Computed values

PBE+D3(BJ) predicts that the neutral Te vacancy (6-fold site) in Sb2Te3 (space group R-3m, #166) (35-atom supercell) has an average outward relaxation of the first-neighbor shell around the defect of -0.135 Å and a largest displacement of a host atom of 0.160 Å.
PET-MAD-S 1.6 (machine-learned potential) gives the rhombohedral CoLaO3(11-20) surface (5.4 Å thin film) a surface formation energy of 1.42 J m⁻².
r2SCAN predicts that the MoGe2(100) surface (space group Pnma, #62) (6.3 Å thin film) has a work function Φ of 4.84 eV.
TPSS gives the antifluorite K2S(111) surface (12.7 Å thin film) (remark: doubtful: it includes the strain energy of another functional's geometry) a surface formation energy of 0.15 J m⁻².